DFT results

* Ge dangling bond (backed by two Si and one Ge) with N in place of the Ge near the interface of SiO2 on relaxed Si0.75Ge0.25(001), at a depth of 0.9 Å in the Si0.75Ge0.25 from interface 1: r2SCAN (remark: one site in one model; shallow levels aren't counted) defect charge q stable over the whole Si0.75Ge0.25 bandgap 0.00 e